DFT results

r2SCAN meta-GGA gives full-Heusler Ru2NbGa a heat of formation of -0.59 eV/atom.
r2SCAN meta-GGA predicts that the Ca-Rh compound Ca2Rh [Fm-3m, cubic] has a heat of formation of -0.23 eV/atom.
HSE06+D3 gives a neutral S vacancy defect in lithium lead sulfide (Li2Pb2S3) [C2/m, monoclinic] a vacancy-induced change in total magnetic moment of 0.00 μ_B.
r2SCAN meta-GGA predicts that magnesium nickel iridium boride (Mg2NiIr5B2) [P4/mbm, tetragonal] has a calculated density of 14.33 g/cm^3, a decomposition energy (negative if stable) of -22 meV/atom, an energy of cohesion of 6.04 eV/atom and a D(EF) of 0.37 per eV per atom.
HSE06 hybrid DFT gives magnesium cadmium zinc selenide (Mg2CdZnSe4) [I-42m, tetragonal] a theoretical smallest direct gap of 2.72 eV and a theoretical band gap including spin-orbit coupling of 2.58 eV.
r2SCAN meta-GGA gives cesium niobium oxide (CsNb3O8) [P2_1/m, monoclinic] a theoretical smallest direct gap of 3.84 eV.
r2SCAN meta-GGA gives tantalum palladium silicide (Ta11PdSi24) [C2, monoclinic] a calculated density of 8.90 g/cm^3, a decomposition energy (negative if stable) of 50 meV/atom, an energy of cohesion of 6.06 eV/atom and a D(EF) of 0.24 per eV per atom.
HSE06 hybrid DFT predicts that Mo2Te3Se [P3m1] has a theoretical smallest direct gap of 1.18 eV and a theoretical band gap including spin-orbit coupling of 0.98 eV.
r2SCAN meta-GGA gives GdIrIn [P-62m] a formation energy of the most stable exchange antisite pair of 1.46 eV.
r2SCAN meta-GGA gives the (02-3) surface of gadolinium gallium aluminum oxide (Gd8GaAl7O24) [P-1, triclinic] an E_surf of 1.56 J/m2.
optB86b-vdW predicts that lithium aluminum telluride (LiAlTe2) [I-42d, tetragonal] has an average volume per atom of 29.9 Å3/atom.
r2SCAN meta-GGA gives barium nickel germanide (BaNi2Ge) [Pmmn, orthorhombic] a net magnetic moment μ of 0.00 μ_B/atom.
r2SCAN meta-GGA gives the La-Fe-Al compound LaFe4Al8 [I4/mmm, tetragonal] a calculated density of 4.83 g/cm^3, a decomposition energy (negative if stable) of -10 meV/atom, an energy of cohesion of 4.28 eV/atom and a D(EF) of 0.49 per eV per atom.
the study of a defect (r2SCAN, against HSE06's band edges) predicts that a Zn-for-Ga substitution in gallium aluminum phosphide (Ga3AlP4) [I-42m, tetragonal] has a dopant formation energy at mid-gap of -0.04 eV.
r2SCAN+U+rVV10 gives the (110) surface of nickel vanadium oxide (NiV2O6) [P4_2/mnm, tetragonal] (remark: perhaps lowered by a distortion) an E_surf of 0.82 J/m2.
the study of a defect (r2SCAN, against HSE06's band edges) gives a Li interstitial in zirconium tin oxide (Zr3SnO8) [P-43m, cubic] an energy of formation of the defect with the Fermi energy at the gap centre, in the growth limit that favours it of 0.79 eV and an energy to form the interstitial from its elemental reservoir at a mid-gap Fermi level of -1.19 eV.